compound	symmetry	method	average distance from the Li site to its 4 nearest neighbors [Å]
Sr2ThLi2S5	C2/m	DFT-HSE06	2.503
AlCdLiTe3	Cm	DFT-r2SCAN	2.746
AlInLi2S2Se2	C2	DFT-HSE06	2.502